Computed values

clean Mo(110) surface, F atom (in C4F4; bonded to C, and to Mo of the surface; one of 2 alike) of reacted hexafluorobutadiene (split into C4F4 (on Mo) and 2 × F (on Mo)), adsorption density 0.89 nm⁻² | PBEsol ΔSCF on r²SCAN+rVV10 geometries (remark: not checked against measurements; other products may be lower) | F 1s XPS chemical shift from F in the 1.31 Å F–C bond of gas-phase C4F6 (work function of the adsorbate-free surface added): -4.70 eV